Computed values

Calculations on CHNCC on the Al/Co-terminated (110) surface of CoAl with rev-vdW-DF2 yield a net atoms-in-molecules (AIM) charge of the adsorbate of -1.50 e, a work function change upon adsorption at one adsorbate per 0.91 nm² of 0.11 eV and a highest harmonic wavenumber of the adsorbate of 2975 cm-1.
With rev-vdW-DF2, we obtain for an ordered monolayer of the carboxylic acid C3H6O2 (R-COOH → RCOO* + H*, R = ethyl, H* on a surface anion) on bare Cu2O(111) (remark: this kind of calculation missed its lab check; a non-stoichiometric surface may be more stable; at one density or more, not every molecule is bonded to the surface; at one density or more, protons moved, so the layer isn't quite the equation's product; at one density or more, includes a rearrangement of the surface) a surface density that minimises the energy per molecule, of the two values 3.23 and 4.84 of 3.23 molecules/nm².
With LDA, we obtain for anatase TiO2 with 1 Ca for Ti and 2 F for O in 8 formula units (lowest arrangement found, stress-free, space group P-42m, the ideal anatase cell's axes a ≤ b) (remark: not checked against measurements) a unit-cell edge length a of 3.751 Å, a unit-cell dimension b of 3.751 Å, a lattice parameter c of 10.201 Å and a formula-unit volume of 35.89 Å³.
Calculations on the MoOCl4/Zn(C2H5)2 thermal ALD process for Mo on Mo(110) (doses: 10 Pa for 2 s then 100 Pa for 10 s, with 5 s purges) with a mean-field microkinetic model on rev-vdW-DF2 (worse than guessing on published processes) (remark: this model missed its lab check; saturation is unsure, as dense layers rebuild the surface; no growth of Mo, with solid MoCl2 favoured; that may be false, as this functional puts deposition too far uphill; not yet steady) yield a net Mo atom uptake per ALD cycle at 100 °C of 0.00 atoms/nm².
With ωB97X-D3(BJ), we obtain for gaseous Si(CH2Ph)F3⁻ (doublet, anion of: (benzyl)trifluorosilane) (remark: the ion is at best metastable) a centre-to-ligand Si–C distance of 2.015 Å, a shortest Si–F bond length (central atom to ligand) of 1.652 Å, a longest Si–F distance from the central atom to a ligand of 1.682 Å, a C-Si-F bond angle (min.) of 92 degrees, a largest ∠C–Si–F of 168 degrees and a narrowest F–Si–F angle of 94 degrees.
With ωB97M-V//ωB97X-D3(BJ), we obtain for the gas-phase dissociation TaEtCl3⁺ (rearranged) → TaCl3 + C2H5⁺ (remark: not checked against measurements; a ground state's spin is unsure; spin-contaminated) a D(0 K) of 3.90 eV.
Calculations on a N_i center in cubic Ta [Im-3m, no. 229] with LAK + defect scattering theory yield a residual resistivity increase per at.% of defects, dilute limit of 5.27 μΩ cm per at.%.
With transition-state theory on ωB97M-V//r2SCAN+rVV10, we obtain for the etch step *Hf + *NH2 + HCl(g) + H2O(g) → *Hf-Cl + H2O(g) + NH3(g) (HCl turning NH2 into NH3, with H2O as the proton's relay) on aminated monoclinic HfO2 (001), bearing 3.8 bridging NH2 per nm² and 3.8 bridging OH per nm² (1.06 nm² slab cell) (remark: not checked against measurements; a barrierless path may exist; a lower path may exist; the barrier may be largely the molecule's release from another site; the products lie above the transition state; the surface is metastable, as it has a lower form) a log10(k/s⁻¹) from the adsorbed state at 25 °C of 3.5, a log10(k/s⁻¹) from the adsorbed state at 250 °C of 7.3 and a log10(k/s⁻¹) from the adsorbed state at 600 °C of 9.3.
Calculations on solid-state Rh4F20 (molecular crystal, sp. gr. P21/c, Z(primitive) = 2) with rev-vdW-DF2 (remark: this method missed its lab check on differences between like compounds; melting and decomposition are ignored; the crystal's vibrations may need more k-points; a free molecule has an imaginary mode; a free molecule's electronic state is unsure; this functional's sublimation energies depend on the pseudopotentials) yield a base-10 logarithm of the vapor pressure in Pa at 25 °C of -1.2, a base-10 logarithm of the vapor pressure in Pa at 50 °C of 0.3, a base-10 logarithm of the vapor pressure in Pa at 100 °C of 2.7, a base-10 logarithm of the vapor pressure in Pa at 150 °C of 4.4 and a sublimation point at 1 Torr of 361 K.
With LDA, we obtain for an α-In2Se3-type monolayer of In2S3 in its polar form (the polar form is taken with its fourfold metal below and sixfold above, in an applied vertical field D/ε0, positive upward, atoms held fixed) (remark: not checked against measurements) a theoretical energy band gap for an external field strength of 2 V/nm of 1.061 eV.
Calculations on MoCl5 adsorbed on a full inhibitor layer of dichlorodimethylsilane (bound by SiMe2Cl2 + H* → SiC2H6Cl* + HCl; 2.8 per nm²), less one molecule per cell, on amorphous SiO2 with 4.1 OH per nm² (1.45 nm² cell, gas at 10 Pa) with transition-state theory on rev-vdW-DF2//r2SCAN+rVV10 (remark: not checked against measurements; one patch of a glass that a learned potential made; the slab has a lower form; with estimated vibrations) yield a log₁₀ of the equilibrium fractional surface coverage of the undissociated molecule at 400 °C, reactions excluded of -9.2.
Calculations on the aqueous-phase deprotonation step [Pt(OH)2(H2O)2] → [Pt(OH)3(H2O)]⁻ + H⁺ with ωB97M-V/SMD//B3LYP-D4 with 12 explicit outer waters (remark: this method missed its lab check; the method's mean absolute error on like measurements is 1.6 log units) yield an acidity constant pK_a at 25 °C of 8.1 and a standard reaction Gibbs energy at 25 °C of 46.1 kJ/mol.
With PBEsol on HSE06 geometries, we obtain for the model's 32 Si atoms bonded to four O in the amorphous SiO2 in a stack of SiO2 on (001)-oriented Si (remark: atoms' shifts narrowly missed their lab check; one small model of the interface; the frozen core made Si's shifts 12% too large in test molecules; includes this model's interface dipole) a mean initial-state Si 2p core-level shift (CLS), referenced to the average BE inside the Si of 1.45 eV, a lowest initial-state Si 2p BE shift with respect to the average line position in the Si interior of 1.01 eV and a maximum initial-state contribution to the Si 2p binding-energy shift relative to the average line in the Si interior of 1.91 eV.
Calculations on an ordered monolayer of the alcohol C8H18O (R-OH → RO* + ½ H2, R = octyl) on clean cobalt (0001) surface (molecules packed at 3.81 per nm², 1 to a cell) with optB88-vdW on rev-vdW-DF2 geometries (remark: not checked against measurements; noisy by about 0.05 eV) yield a work function of the surface without the monolayer of 5.23 eV.
Calculations on the reaction Zr-O + NH3 → Zr-NH2 + H-O of one molecule with one Zr-O bond in non-crystalline ZrO2 (at one 2.18 Å bond picked for a low product, with the attacked Zr bonded to 6 O, and the leaving O to 4 Zr at angles of 100°, 103° and 106° to the bond) with r2SCAN+rVV10 (remark: a learned potential made the glass; other bonds change too) yield a ZPE correction to the energy of the reactant complex (relative to the isolated molecule and pristine glass) of 0.13 eV.
With r2SCAN, we obtain for an isolated [110] nanowire with a diameter of 1.28 nm, made of tetragonal TaAs [I41md, no. 109] (36-atom Ta18As18 repeat unit, axial transport at 300 K) (remark: not checked against measurements; partly reconstructed from the ideal cut; the k-mesh may miscount a channel) a conductance in the ballistic limit of 3.62 G₀, a ballistic Landauer conductance per cross-sectional area G/A of 0.219 ×10¹⁵ S/m², a Sharvin conductance per unit area relative to the bulk value of 4.99 and a conductivity ratio σ/σ_bulk assuming equal, constant relaxation times of 1.93.